[DFT (r2SCAN)] Cu2AgAu2Ga2 (#12): calculated band gap with SOC = 0.00 eV
[DFT (r2SCAN)] Ba2Zn4SnGe3 (#115): calculated band gap with SOC = 0.00 eV
[hybrid DFT (HSE06)] Cs4K3NaCl8 (#166): calculated band gap with SOC = 6.16 eV
[DFT (r2SCAN)] Hf2Ga2Al (#43): calculated band gap with SOC = 0.00 eV